DSH run on cubic perovskite yttrium monoaluminate finished: strong-absorption onset (α = 10 μm⁻¹) = 7.238 eV, reflectance (589 nm) = 9.959 %, refractive index at a wavelength of 589 nm = 1.922, extinction coefficient k at 589 nm = 0.000, refractive index at a wavelength of 193 nm = 2.293, extinction coefficient k at 193 nm = 0.006 [observed: YAlO3 (Pnma): refractive index 1.95]
HSE06 hybrid DFT run on orthorhombic Al2SbAs (space group Cmmm, no. 65), 1 + 1 superlattice finished: strong-absorption onset (α = 10 μm⁻¹) = 3.030 eV, reflectance (589 nm) = 27.63 %, refractive index at a wavelength of 589 nm = 3.215, extinction coefficient k at 589 nm = 0.052, refractive index at a wavelength of 193 nm = 1.505, extinction coefficient k at 193 nm = 2.807
HSE06 hybrid DFT run on Mg2HgAs2 (space group P3m1) finished: strong-absorption onset (α = 10 μm⁻¹) = 1.723 eV, reflectance (589 nm) = 41.60 %, refractive index at a wavelength of 589 nm = 4.320, extinction coefficient k at 589 nm = 1.135, refractive index at a wavelength of 193 nm = 1.205, extinction coefficient k at 193 nm = 2.499
HSE06 hybrid DFT run on chalcopyrite copper aluminium disulphide finished: strong-absorption onset (α = 10 μm⁻¹) = 4.345 eV, reflectance (589 nm) = 16.68 %, refractive index at a wavelength of 589 nm = 2.381, extinction coefficient k at 589 nm = 0.000, refractive index at a wavelength of 193 nm = 2.418, extinction coefficient k at 193 nm = 1.130 [observed: refractive index 2.4 (chalcopyrite)]
DFT (PBEsol) run on Ca2PN3 (space group Cmc21) finished: strong-absorption onset (α = 10 μm⁻¹) = 3.391 eV, reflectance (589 nm) = 16.53 %, refractive index at a wavelength of 589 nm = 2.370, extinction coefficient k at 589 nm = 0.000, refractive index at a wavelength of 193 nm = 2.270, extinction coefficient k at 193 nm = 1.046
HSE06 hybrid DFT run on tetragonal LaYAl2O6 (space group P4/mmm, no. 123), 1 + 1 superlattice finished: strong-absorption onset (α = 10 μm⁻¹) = 6.550 eV, reflectance (589 nm) = 10.87 %, refractive index at a wavelength of 589 nm = 1.984, extinction coefficient k at 589 nm = 0.000, refractive index at a wavelength of 193 nm = 2.566, extinction coefficient k at 193 nm = 0.122
DFT (PBEsol) run on Pb3SnS2Te2 (space group Cm) finished: strong-absorption onset (α = 10 μm⁻¹) = 1.014 eV, reflectance (589 nm) = 62.45 %, refractive index at a wavelength of 589 nm = 5.734, extinction coefficient k at 589 nm = 3.968, refractive index at a wavelength of 193 nm = 1.095, extinction coefficient k at 193 nm = 1.690
DFT-LDA run on tetragonal LiBSe2 (space group I-42d, no. 122) finished: strong-absorption onset (α = 10 μm⁻¹) = 3.722 eV, reflectance (589 nm) = 23.06 %, refractive index at a wavelength of 589 nm = 2.848, extinction coefficient k at 589 nm = 0.000, refractive index at a wavelength of 193 nm = 2.244, extinction coefficient k at 193 nm = 2.280
EV93 run on trigonal InAl2NP2 (space group P3m1, no. 156) finished: strong-absorption onset (α = 10 μm⁻¹) = 2.823 eV, reflectance (589 nm) = 25.76 %, refractive index at a wavelength of 589 nm = 3.041, extinction coefficient k at 589 nm = 0.233, refractive index at a wavelength of 193 nm = 1.913, extinction coefficient k at 193 nm = 2.265
r2SCAN meta-GGA run on orthorhombic Cu2GeTeSe2 (space group Cmc21, no. 36) finished: strong-absorption onset (α = 10 μm⁻¹) = 1.083 eV, reflectance (589 nm) = 35.90 %, refractive index at a wavelength of 589 nm = 3.236, extinction coefficient k at 589 nm = 1.500, refractive index at a wavelength of 193 nm = 2.080, extinction coefficient k at 193 nm = 1.757
DFT (PBEsol) run on YZnAsO (space group P4/nmm) finished: strong-absorption onset (α = 10 μm⁻¹) = 2.272 eV, reflectance (589 nm) = 38.61 %, refractive index at a wavelength of 589 nm = 4.271, extinction coefficient k at 589 nm = 0.209, refractive index at a wavelength of 193 nm = 1.237, extinction coefficient k at 193 nm = 1.883
MS2 run on tetragonal BaPbTi2O6 (space group P4mm, no. 99), 2 + 2 superlattice (remark: doubtful) finished: strong-absorption onset (α = 10 μm⁻¹) = 2.954 eV, reflectance (589 nm) = 23.79 %, refractive index at a wavelength of 589 nm = 2.905, extinction coefficient k at 589 nm = 0.003, refractive index at a wavelength of 193 nm = 2.273, extinction coefficient k at 193 nm = 1.495
MGGAC run on reidite (ZrSiO4) (space group I41/a) finished: strong-absorption onset (α = 10 μm⁻¹) = 5.103 eV, reflectance (589 nm) = 11.37 %, refractive index at a wavelength of 589 nm = 2.017, extinction coefficient k at 589 nm = 0.000, refractive index at a wavelength of 193 nm = 2.587, extinction coefficient k at 193 nm = 0.391 [observed: ZrSiO4 (zircon, I41/amd): refractive index 1.923 (at 589 nm, approximate)]
TASK run on monoclinic AgAuO2 (space group P2/m, no. 10), 1 + 1 superlattice finished: strong-absorption onset (α = 10 μm⁻¹) = 0.749 eV, reflectance (589 nm) = 35.80 %, refractive index at a wavelength of 589 nm = 3.074, extinction coefficient k at 589 nm = 1.599, refractive index at a wavelength of 193 nm = 1.817, extinction coefficient k at 193 nm = 1.252
HSE06 hybrid DFT run on tetragonal Rb2CuAuC4 (space group P4/mmm, no. 123), 2 + 2 superlattice finished: strong-absorption onset (α = 10 μm⁻¹) = 3.272 eV, reflectance (589 nm) = 11.31 %, refractive index at a wavelength of 589 nm = 2.014, extinction coefficient k at 589 nm = 0.000, refractive index at a wavelength of 193 nm = 1.252, extinction coefficient k at 193 nm = 0.671
DFT (PBEsol) run on orthorhombic CuBSeS (space group I212121, no. 24), 1 + 1 superlattice finished: strong-absorption onset (α = 10 μm⁻¹) = 2.658 eV, reflectance (589 nm) = 32.46 %, refractive index at a wavelength of 589 nm = 3.647, extinction coefficient k at 589 nm = 0.063, refractive index at a wavelength of 193 nm = 2.700, extinction coefficient k at 193 nm = 1.879